InGa5B2Sb8 in No. 160, under uniaxial strain of -2% in the [11-20] direction; GGA-PBEsol; strain energy Es 2.946 meV atom⁻¹; uniaxial stress σ (positive in tension) -1.764 GPa
cuprite (Cu2O), sheared by +3% between the [110] and [001] axes; LDA; strain energy Es -0.202 meV atom⁻¹; σ_shear -0.155 GPa
LiY2AuO2Te2 in No. 115, under uniaxial strain of +1.6% in the [100] direction; r²SCAN; strain energy Es 1.836 meV atom⁻¹; uniaxial stress σ (positive in tension) 1.844 GPa
In4BiSb3 in No. 215, under uniaxial strain of +1.6% in the [001] direction; r²SCAN; strain energy Es 0.983 meV atom⁻¹; uniaxial stress σ (positive in tension) 0.592 GPa
monoclinic As2Se3 in P21/c, +2.25% biaxial strain in the (010) plane, other dimensions held; rVV10; strain energy Es 5.915 meV atom⁻¹; mean in-plane stress (negative in compression) 1.486 GPa
half-Heusler ZrNiGe, (001) biaxial strain, ε = +1.5%; GGA-PBEsol; strain energy Es 6.464 meV atom⁻¹; mean in-plane stress (negative in compression) 4.205 GPa
RbCdIrBr4Cl2 in C2, +3.6% biaxial strain in the (100) plane; optB88-vdW; strain energy Es 4.542 meV atom⁻¹; mean in-plane stress (negative in compression) 0.613 GPa
zinc-blende SiGe in No. 216, under uniaxial strain of +2.25% in the [110] direction; GFN1-xTB (tight binding); strain energy Es 3.625 meV atom⁻¹; uniaxial stress σ (positive in tension) 2.217 GPa
Sr2CaSnTe2Se2 in No. 10, sheared by +1.2% between the [001] and [010] axes; GGA-PBEsol; strain energy Es 0.360 meV atom⁻¹; σ_shear 0.309 GPa
Nb6Cu3Ag in No. 38, (010) biaxial strain, ε = -2.25%; PET-OMat-S (machine-learned potential); strain energy Es 14.57 meV atom⁻¹; mean in-plane stress (negative in compression) -6.568 GPa
B1 MgO, (110) biaxial strain, ε = +1.2%; BEEF-vdW; strain energy Es 2.834 meV atom⁻¹; mean in-plane stress (negative in compression) 4.174 GPa
SmNi2P2 in No. 69, (001) biaxial strain, ε = +2%; SevenNet-l3i5 (machine-learned potential); strain energy Es 6.907 meV atom⁻¹; mean in-plane stress (negative in compression) 3.763 GPa
TiNi2 in No. 227, +1.6% strain along the [001] axis, no transverse cell relaxation; PET-OMAD-S (machine-learned potential); strain energy Es 2.536 meV atom⁻¹; uniaxial stress σ (positive in tension) 4.160 GPa
Cd2Zn3S2Se3 in No. 160, (11-20) biaxial strain, ε = +2%; Stillinger-Weber (force field); strain energy Es 7.326 meV atom⁻¹; mean in-plane stress (negative in compression) 2.472 GPa
stannite Cu2HgSnTe4, sheared by +0.75% between the [110] and [001] axes; r²SCAN+D3(BJ); strain energy Es 0.145 meV atom⁻¹; σ_shear 0.207 GPa
Tl2Au2Se3S in No. 38, +2.4% strain along the [010] axis, no transverse cell relaxation; HISS; strain energy Es 1.690 meV atom⁻¹; uniaxial stress σ (positive in tension) 0.812 GPa
YScIn2N4 in P4mm, -1% uniaxial strain along [001]; PET-OMAD-S (machine-learned potential); strain energy Es 0.977 meV atom⁻¹; uniaxial stress σ (positive in tension) -2.405 GPa
CsAgPo in No. 129, (001) biaxial strain, ε = +2%; r²SCAN+SOC; strain energy Es 2.482 meV atom⁻¹; mean in-plane stress (negative in compression) 0.524 GPa
SnBi4S7 in P-3m1, +2.4% uniaxial strain along [11-20]; vdW-DF2; strain energy Es 3.130 meV atom⁻¹; uniaxial stress σ (positive in tension) 1.455 GPa
TeSe2 in No. 12, under uniaxial strain of -1% in the [001] direction; rVV10; strain energy Es 0.379 meV atom⁻¹; uniaxial stress σ (positive in tension) -0.436 GPa
Mg2SiO4 in No. 164, +3% (0001) biaxial strain, out-of-plane dimension fixed; PET-OMAD-S (machine-learned potential); strain energy Es 13.98 meV atom⁻¹; mean in-plane stress (negative in compression) 6.625 GPa
MgInAlO4 in No. 160, under uniaxial strain of +1% in the [0001] direction; PET-MAD-S 1.6+D3(BJ) (machine-learned potential); strain energy Es 0.802 meV atom⁻¹; uniaxial stress σ (positive in tension) 2.251 GPa
rhombohedral V2O3, (10-10) biaxial strain, ε = -2.4%; PET-OMat-S (machine-learned potential); strain energy Es 10.72 meV atom⁻¹; mean in-plane stress (negative in compression) -6.776 GPa
WTe2 in No. 160, +3% (0001) biaxial strain, out-of-plane dimension fixed; LDA; strain energy Es 22.23 meV atom⁻¹; mean in-plane stress (negative in compression) 4.708 GPa